First-principles data

[harmonic transition-state theory on rev-vdW-DF2] the reaction SiH3CH3* → CH3* + SiH3* on Co/Si-terminated CoSi(100) precovered with 1.9 (Cp) per nm², 1.56 nm² cell (remark: this method missed its lab check on clean surfaces' barriers): log10 of the site-normalized backward rate constant in s⁻¹ at unit coverages, 300 °C = 3.2, log10 of the unblocked reaction probability per gas-surface encounter at 300 °C (no blocking by the layer) = -2.6